4H-SiC [P6₃mc], Pt replacing Si (PtSi), 4H polytype, charge +2, on the Si site with 4 C at 1.89 to 1.90 Å, atom: Pt with 4 C at 2.00 to 2.03 Å, part of the defect by HSE06 ΔSCF on r²SCAN geometries (remark: such values missed their lab check, which had only other elements) → core-level Pt 4f binding-energy shift (relative to interstitial Pt at charge 0) 2.76 eV